First-principles data

[HSE06 (relaxed in HSE06)] Cl_O defect in a-In-Ga-Zn-O with a cation ratio of In:Ga:Zn = 1:1:2, at an O site originally bonded to Zn at 1.98 Å, In at 2.11 Å, Zn at 2.13 Å, In at 2.21 Å (remark: a learned potential made the glass; not checked against measurements; one site in one model): trap depth Ec − Et (+1/-1) = -1.34 eV
[scalar-relativistic LDA] an isolated pair of neutral Sb and La atoms, lowest electronic state found, spin-unrestricted (remark: unlike r2SCAN's): number of unpaired electrons (nα − nβ) at r = 0.8 Å = 2
[r2SCAN] amorphous InGaZnO4 of low density (5.53 g/cm³), Ga atom (bonded to 5 O; 2.67 Å from the defect) at interstitial H (charge -1; as H on metal; nearest metals Zn at 1.7 Å, Zn at 1.9 Å, Zn at 2.1 Å, Ga at 2.7 Å and Zn at 2.7 Å) (remark: not checked against measurements; a learned potential made the glass; usually not the lowest form at this charge; without the cell's charged background, about 0.2 eV higher per unit of positive charge; with the core hole its sign may differ): initial-state Ga 1s core-level shift (CLS) from the mean Ga binding energy in the defect-free film = -0.22 eV, ΔEB(Ga 1s, initial state) with respect to the same site in the defect-free cell = -0.15 eV
[r2SCAN] interstitial hydrogen in amorphous indium gallium zinc oxide (In:Ga:Zn = 2:1:3), 162-atom sample no. 5, Fermi level at the conduction band minimum, against ½H2 (remark: a learned potential made the glass; not checked against measurements; the trap may ionise in a larger cell): ΔEf of OH adjacent to two trapped electrons at its lowest-energy site (q = -1) = 0.45 eV
[scalar-relativistic PBE0] an isolated pair of neutral Br and Ru atoms, lowest electronic state found, classical scattering by the repulsive part of the potential, by centre-of-mass energy (remark: not checked against measurements): MTCS at 100 eV = 4.55 Å², MTCS at 300 eV = 2.95 Å², MTCS at 1000 eV = 1.61 Å², MTCS at 3000 eV = 0.843 Å²
[HSE06 on r2SCAN geometries] amorphous InGaZnO_x (In/Ga/Zn molar ratio 3/1/1), In atom (bonded to 5 O; 3.99 Å from the defect) at interstitial H (charge +1; as a hydroxyl; nearest metals Ga at 2.5 Å, Zn at 2.6 Å, In at 2.7 Å, In at 2.9 Å and In at 3.1 Å) (remark: such values missed their lab check, which had only other elements; a learned potential made the glass): ¹¹⁵In quadrupolar coupling constant C_Q = 332 MHz
[transition-state theory on r2SCAN+rVV10] clean tungsten (110) surface, reaction Hf(OiPr)4 → Hf(OiPr)3* + OiPr* (Hf(OiPr)4 = tetraisopropoxohafnium) at a full inhibitor layer of butanethiol (bound by BuSH → C4H9* + S* + ½ H2; 2.7 per nm²), 1.48 nm² cell, gas at 10 Pa (remark: not checked against measurements; an unconfirmed saddle; the inhibitors move aside, over an unknown barrier; with estimated vibrations): Ea(from adsorbed state, 250 °C) in the Arrhenius rate law = 1.07 eV, log10 of the prefactor of the reaction from the adsorbed state in s⁻¹ at 250 °C = 10.3, log10(k/s⁻¹) from the adsorbed state at 250 °C = 0.0, decadic logarithm of the reverse reaction rate constant, k in s⁻¹, at 250 °C = 1.4, log10 of the one-way (forward) rate per site in s⁻¹ at 250 °C, with no reverse reaction = -7.3
[HSE06 on r2SCAN+rVV10 geometries] Sc-doped, O-deficient tetragonal ZrO2 (P42/nmc) with Sc on 6.25% of cation sites and compensating vacancies on 1.56% of O sites, clamped to the polar phase's (001) plane at -2% biaxial strain, in its own lowest orientation, one quasi-random Zr30Sc2O63 cell (remark: the same calculation in r2SCAN+rVV10 missed its lab check): energy referenced to the polar Pca21 film = 5.5 meV per formula unit
[r2SCAN] P21/c ZrO2 co-doped with 3.12% Sc on the cation sublattice and 1.56% Cl on the anion sublattice, stress-free, one quasi-random Zr31ScO63Cl cell (remark: not checked against measurements): orientationally averaged ε∞ = 4.90
[transition-state theory on r2SCAN+rVV10] amorphous Al2O3 with 7.2 OH per nm², reaction O-H* + Ru(EtCp)2 → O-Ru(EtCp)* + EtCpH (Ru(EtCp)2 = bis(ethylcyclopentadienyl)ruthenium) at a full inhibitor layer of (dimethylamino)trimethylsilane (bound by SiMe3(NMe2) + H* → SiC3H9* + C2H7N; 2.7 per nm²), 1.11 nm² cell, gas at 10 Pa (remark: not checked against measurements; a higher saddle may lie on the way; from a constrained structure, not a true saddle; one patch of a glass that a learned potential made; the slab has a lower form; with estimated vibrations): Ea(from adsorbed state, 250 °C) in the Arrhenius rate law = 3.48 eV, log10 of the prefactor of the reaction from the adsorbed state in s⁻¹ at 250 °C = 11.9, log10(k/s⁻¹) from the adsorbed state at 250 °C = -21.7, log10 of the reaction probability at 250 °C = -33.7
[r2SCAN+rVV10] freestanding HfO2 membrane with (100) faces and 8 cation layers, derived from the tetragonal P42/nmc polymorph, indexed on a 3.6 × 3.6 × 5.2 Å cell, with 3 H2O taken up on each face per 37 Å² cell (remark: not checked against measurements; it may have no barrier to the lower form; only metastable): layer-averaged bond length for cation layer 1 (layer 1 outermost, both faces averaged) = 2.107 angstrom, layer-averaged bond length for cation layer 2 (layer 1 outermost, both faces averaged) = 2.155 angstrom, layer-averaged bond length for cation layer 3 (layer 1 outermost, both faces averaged) = 2.142 angstrom, layer-averaged bond length for cation layer 4 (layer 1 outermost, both faces averaged) = 2.147 angstrom
[HSE06 on r2SCAN geometries] amorphous InGaZnO_x (In/Ga/Zn molar ratio 5/1/6), O atom (bonded to 4 In and 1 Ga; to 3 In and 1 Ga without the defect; 3.53 Å from the defect) at interstitial H (charge -1; as a hydroxyl; nearest metals Zn at 2.3 Å, In at 2.6 Å, In at 2.8 Å, Zn at 2.9 Å and In at 2.9 Å) (remark: such values missed their lab check; a learned potential made the glass; it may ionize in a larger cell; metals trap two of the electrons, and in HSE06 such forms are almost never as stable as charge +1; the sign means little, as η is near 1): ¹⁷O quadrupole coupling constant (C_Q) = 2.90 MHz
[r2SCAN+rVV10//rev-vdW-DF2] CCHCO adsorbed on Ni(111) (remark: the same calculation in rev-vdW-DF2 missed its lab check): formation energy w.r.t. CH4(g) + H2O(g) + H2(g) = 4.71 eV
[a collision-limit estimate on r2SCAN-D4//PBE0-D3(BJ) with Lindemann falloff] gas-phase reaction Al(CH3)2Cl → Al(CH3)Cl + CH3 (remark: not checked against measurements): log10 of an upper bound on the rate constant in s⁻¹ at 300 °C, in 100 Pa of N2 = -11.5
[HSE06 + Boltzmann transport with a constant mean free path] Ti2Ga3 [P4/m], r2SCAN structure (remark: not checked against measurements): transverse Lorentz-force magnetoresistance Δρ/ρ (mean over three axes, B × MFP = 100 T nm) = 1.7 %, transverse Lorentz-force magnetoresistance Δρ/ρ (mean over three axes, B × MFP = 1000 T nm) = 53 %, longitudinal orbital magnetoresistance Δρ/ρ at Bℓ = 100 T nm, averaged over three axes = 0.63 %, longitudinal orbital magnetoresistance Δρ/ρ at Bℓ = 1000 T nm, averaged over three axes = 18 %
[r2SCAN on r2SCAN+rVV10 geometries] fluorinated hexagonal La2O3(0001), with 15.0 F per nm², surface F atom (bonded to 2 La; 0.1 Å below the surface's top heavy atom; one of 3 alike) (remark: one of several forms of this termination; the surface is metastable, as it has a lower form): Bader charge on F in the ground state = -0.78 e, CLS_max − CLS_min for F 1s over like atoms (initial state) = 0.37 eV
[r2SCAN] Al2Ti [Cmmm], off-center Cl on the Ti site, with the a axis shorter than b (remark: not checked against measurements): E_f − E_f,min for Cl sites, Al-rich limit bounded by zero native defect formation energy = 0.00 eV, E_f − E_f,min for Cl sites, Ti-rich limit bounded by zero native defect formation energy = 0.57 eV, formation energy above that of the most favorable Cl site, for chemical potentials at the middle of their allowed range = 0.00 eV
[ωB97M-V//ωB97X-D3(BJ)] gas-phase protolysis Al(CH3CH(CH3)O)(CH3)2 + HCl → Al(CH3)2Cl + CH3CH(CH3)OH: enthalpy of reaction at 298 K = -26.9 kJ/mol, ΔG of reaction at 100 °C and 1 bar = -35.1 kJ/mol, ΔG of reaction at 200 °C and 1 bar = -38.0 kJ/mol, ΔG of reaction at 300 °C and 1 bar = -41.0 kJ/mol, ΔG of reaction at 400 °C and 1 bar = -44.0 kJ/mol
[rev-vdW-DF2] Ru(acac)(CO)2 adsorbed on the Ru(10-11) surface, acac: acetylacetonate: net Bader charge of the adsorbate = -0.78 e, work function shift on adsorption at 1 adsorbate per 1.59 nm² = -0.32 eV, harmonic ν_max of the adsorbate = 3053 cm⁻¹
[B2GP-PLYP-D3(BJ)//ωB97X-D3(BJ)] gas-phase dissociation Al(iPr)2 → Al(iPr) + iPr (remark: not checked against measurements): D_0 = 1.44 eV
[r2SCAN-D4//ωB97X-D3(BJ)] gas-phase abstraction Pt(CH3)2(cod) + CH3 → Pt(CH2)(CH3)(cod) + CH4, cod: 1,5-cyclooctadiene (remark: the same calculation in ωB97M-V missed its lab check on transition metals' reaction enthalpies): enthalpy of reaction at 298 K = -36.2 kJ/mol
[transition-state theory on rev-vdW-DF2//r2SCAN+rVV10] pristine (100) surface of TiN, reaction MoO2Cl2 → MoO2Cl* + Cl* at a full inhibitor layer of trichloro(propyl)silane (bound by Si(nPr)Cl3 → SiC3H7Cl2* + Cl*; 1.7 per nm²), less one molecule per cell,, 1.78 nm² cell, gas at 10 Pa (remark: not checked against measurements; its electronic state is in doubt; with estimated vibrations): Ea(from adsorbed state, 400 °C) in the Arrhenius rate law = 1.12 eV, log10(k/s⁻¹) from the adsorbed state at 400 °C = 4.9, decadic logarithm of the reverse reaction rate constant, k in s⁻¹, at 400 °C = 11.1, log10 of the one-way (forward) rate per site in s⁻¹ at 400 °C, with no reverse reaction = 4.1
[HSE06 on r2SCAN geometries] amorphous InGaZnO_x (In/Ga/Zn molar ratio 1/3/6), O atom (bonded to 1 Ga and 3 Zn; 3.24 Å from the defect) at interstitial H (charge -1; as a hydroxyl; nearest metals Zn at 2.4 Å, Zn at 2.4 Å, In at 2.6 Å, Zn at 2.7 Å and Zn at 2.7 Å) (remark: such values missed their lab check; a learned potential made the glass; metals trap two of the electrons, and in HSE06 such forms are almost never as stable as charge +1): ¹⁷O quadrupole coupling constant (C_Q) = 2.38 MHz
[HSE06-D3(BJ)//r2SCAN+rVV10] native oxide of tungsten, modeled as amorphous WO3 with 4.1 OH per nm², reaction EtOH → OEt* + H* (by O-H scission; EtOH = ethanol), 1.46 nm² cell (remark: r2SCAN+rVV10 missed its lab check on barriers; one patch of a glass that a learned potential made): activation barrier from the adsorbed state = 1.17 eV, ETS relative to the separated reactants = 0.30 eV